Calculated properties

* (010)-oriented monoclinic lanthanum cobalt manganese oxide surface, 5.4-Å-thick slab: r2SCAN ionization energy 5.0 eV